Simulation summary

Ba2SnTiO6 (Fm-3m), -3% strain applied along the [110] axis; rigid-ion Morse (force field); energy relative to the unstrained cell: 9.482 meV/atom; uniaxial stress, positive in tension: -7.690 GPa
Ga3Al3N4P2 (Cm), under biaxial strain of -3.6% in the (001) plane, other dimensions fixed; PET-MAD-S 1.6 (machine-learned potential); energy relative to the unstrained cell: 38.14 meV/atom; mean in-plane stress, positive in tension: -13.47 GPa
wurtzite MgTe, (0001) in-plane biaxial strain of -1.5%; LDA; energy relative to the unstrained cell: 2.955 meV/atom; mean in-plane stress, positive in tension: -0.966 GPa
Na3ScCl6 (P2_1/c), (001) in-plane biaxial strain of -1.6%; PET-OMAD-S (machine-learned potential); energy relative to the unstrained cell: 1.818 meV/atom; mean in-plane stress, positive in tension: -0.786 GPa
Sb2STe2 (C2/m), applied [010]–[100] shear of +1.5%; PBE+D3(BJ); energy relative to the unstrained cell: 0.452 meV/atom; shear stress: 0.330 GPa
Ge2STe (Pm), (001) in-plane biaxial strain of -1%; PBEsol; energy relative to the unstrained cell: 1.912 meV/atom; mean in-plane stress, positive in tension: -1.186 GPa
HfTiV2N4 (P2/m), (001) in-plane biaxial strain of +1%; MACE-MPA-0 (machine-learned potential); energy relative to the unstrained cell: 2.095 meV/atom; mean in-plane stress, positive in tension: 3.437 GPa
wurtzite GaN (P63mc), +1.2% biaxial strain in the (11-20) plane; GFN1-xTB (tight binding); energy relative to the unstrained cell: 2.284 meV/atom; mean in-plane stress, positive in tension: 2.317 GPa
LaAlO3 (Imma), -3% biaxial strain in the (001) plane; PET-OMat-S (machine-learned potential); energy relative to the unstrained cell: 26.55 meV/atom; mean in-plane stress, positive in tension: -13.48 GPa
SnSi3Ge4 (Amm2), +3.6% shear strain between [100] and [001]; PET-OMat-S (machine-learned potential); energy relative to the unstrained cell: 5.219 meV/atom; shear stress: 1.910 GPa
Al4PAs2Sb (Pmm2), +2.4% strain applied along the [100] axis; GFN1-xTB (tight binding); energy relative to the unstrained cell: 3.011 meV/atom; uniaxial stress, positive in tension: 1.757 GPa
Ga3AlO6 (Cm), +2.4% strain applied along the [100] axis; CHGNet 0.3.0 (machine-learned potential); energy relative to the unstrained cell: 2.214 meV/atom; uniaxial stress, positive in tension: 2.786 GPa
La2Ag4PbGa (R-3m), applied [1-100]–[0001] shear of +1.8%; PET-OMat-S (machine-learned potential); energy relative to the unstrained cell: 0.023 meV/atom; shear stress: 0.036 GPa
MnCo3 (P4/mmm), under biaxial strain of +2% in the (001) plane, other dimensions fixed; MACE-MPA-0 (machine-learned potential); energy relative to the unstrained cell: 9.165 meV/atom; mean in-plane stress, positive in tension: 6.187 GPa
ScBa2NbO6 (P4/mmm), under biaxial strain of +1.6% in the (001) plane, other dimensions fixed; PBE; energy relative to the unstrained cell: 7.883 meV/atom; mean in-plane stress, positive in tension: 5.296 GPa
Sn4S7Se (P3m1), +1.5% uniaxial strain along [0001]; PET-OMat-S+D3(BJ) (machine-learned potential); energy relative to the unstrained cell: 0.404 meV/atom; uniaxial stress, positive in tension: 0.333 GPa
PrCuAl3 (I4mm), applied [110]–[001] shear of +2.25%; CHGNet 0.3.0 (machine-learned potential); energy relative to the unstrained cell: 0.520 meV/atom; shear stress: 0.405 GPa
B11 TiCu, under biaxial strain of +2.25% in the (001) plane, other dimensions fixed; PET-OMAD-S (machine-learned potential); energy relative to the unstrained cell: 12.53 meV/atom; mean in-plane stress, positive in tension: 6.154 GPa
anatase TiO2 (I41/amd), -0.5% uniaxial strain along [110]; Buckingham (force field); energy relative to the unstrained cell: 0.148 meV/atom; uniaxial stress, positive in tension: -0.816 GPa
InAlGa2O6 (Cm), +1.2% uniaxial strain along [100]; PBEsol; energy relative to the unstrained cell: 0.304 meV/atom; uniaxial stress, positive in tension: 0.713 GPa
Co5Pd (R32), -1% uniaxial strain along [1-100]; EAM (force field); energy relative to the unstrained cell: 0.558 meV/atom; uniaxial stress, positive in tension: -1.543 GPa
Ni3Au (Imm2), (010) in-plane biaxial strain of +1%; MACE-MPA-0 (machine-learned potential); energy relative to the unstrained cell: 2.504 meV/atom; mean in-plane stress, positive in tension: 3.058 GPa
Ti3SiO8 (C2/m), under biaxial strain of +2% in the (001) plane, other dimensions fixed; PBEsol (remark: doubtful); energy relative to the unstrained cell: 12.73 meV/atom
BiSbTe3, sheet, +0.5% biaxial strain in its plane; PET-MAD-S 1.6 (machine-learned potential); energy relative to the unstrained cell: 0.282 meV/atom; mean in-plane stress, positive in tension: 0.276 N/m